DFT results

[r2SCAN+rVV10] amorphous SiO2 with a surface OH density of 4.1 nm⁻², band of the umbrella of CH3 bonded to C (mixed with the bend of CH bonded to two C and Ru; C-C stretch of CH bonded to two C and Ru; one mode per cell) at the reacting site before the step O-H* + O-Ru(EtCp)* → (O)2Ru* + EtCpH (earlier: Ru(EtCp)(dmpd) binds at O-H and loses dmpd as Hdmpd; dmpd = 2,4-dimethylpentadienyl), slab model with a cell area of 1.5 nm² (remark: not checked against measurements; one small patch, and a learned potential made the glass): infrared intensity (per cell, field normal to the surface) = 0.0 km/mol